Calculated properties

RaCaGe in #129 by r²SCAN => average electron effective mass 0.22 mₑ
SrFeAgP in #129 by r²SCAN => Fermi-level density of states 0.34 per eV per atom
C4H4O2 in #2 by r²SCAN+rVV10 => E_hull 358 meV atom⁻¹, atomisation energy per atom 4.87 eV atom⁻¹, mass density 1.46 g/cm^3
K3LiPu2O9 in #164 by r²SCAN => density-of-states mass of conduction electrons 7.3 mₑ, conduction-band effective DOS at 300 K 4.9e+20 cm^-3, E(next same-spin CB) − E(lowest CB) 0.00 eV, valence-band hole effective mass 2.7 mₑ, density of states effective mass of holes 6.7 mₑ, valence band effective density of states N_v at 300 K 4.4e+20 cm^-3
La3MoO6 in #148 by HSE06 => theoretical bandgap 2.9 eV
Mg5CuAg2 in #55 by r²SCAN => V_zz at the Cu nucleus 0.68 ×10²¹ V/m², asymmetry parameter of the electric field gradient at Cu 0.81, abs(C_Q) for Cu 3.60 MHz, frequency of the uppermost Cu NQR line 1.99 MHz, V_zz at the Ag nucleus -1.24 ×10²¹ V/m², asymmetry parameter of the electric field gradient at Ag 0.98
La2MgZn4Ge3 in #115 by r²SCAN => formation energy from the elements -0.5 eV atom⁻¹
BaCu2ZrSe4 in #23 by r²SCAN+rVV10 => electron effective mass along [100] 0.48 mₑ, electron mass parallel to the c-axis 0.67 mₑ, effective mass of electrons along the crystallographic b axis 0.88 mₑ